Simulation summary

MACE-MPA-0+D3(BJ) (machine-learned potential) gives a neutral Pb vacancy in PbHfO3 (R3m) (35-atom cell, from the pure elements) a formation energy E_f of 3.27 eV. HISS gives a neutral Zn vacancy in YPt2Zn (P4/mmm) (32-atom cell) a N(E) within ~0.4 eV of EF of 0.176 states/eV per atom. BEEF-vdW gives Re substituting for Zr in BaZrO3 (I4/mcm) (1 in 6) a net spin magnetization integrated over the cell of 3.001 μB and a maximum local spin moment of 2.156 μB. r2SCAN predicts that NbAuSe2 (P63/mmc, No. 194) has a unit cell dimension a of 3.486 Å, a c of 16.28 Å, a density ρ of 8.681 g/cc, an average nearest-neighbor distance of 2.478 Å and a minimum interatomic distance of 2.441 Å. r2SCAN gives the (010) Sc5PS4 surface (Immm, No. 71) (t_film = 10.3 Å) an average nearest-neighbor distance of 2.531 Å, a slab thickness between the outermost nuclei of 8.113 Å and a minimum interatomic distance of 2.448 Å. SCAN gives Zr5Sc3Pb8 (Cm, No. 8) (remark: doubtful: it includes the strain energy of another functional's geometry) a mixing enthalpy with respect to Pnma ScPb and Pnma ZrPb of -5.674 meV atom⁻¹. PBEsol predicts that the Vac_Co^{×} defect in CoPdNi6 (Cmmm, No. 65) (calculated in a cell of 32 atoms) has a N(E) within ~0.4 eV of EF of 1.417 states/eV per atom, a near-EF spin polarization of -64.79 %, a net spin magnetization integrated over the cell of 21.97 μB and a maximum local spin moment of 1.875 μB. PBEsol predicts that a slab model of the (100) surface of Ir2CoZn (about 9 Å thick, with iron in place of the outermost cobalt) (remark: doubtful) has a calculated band-gap energy of 0.00 eV.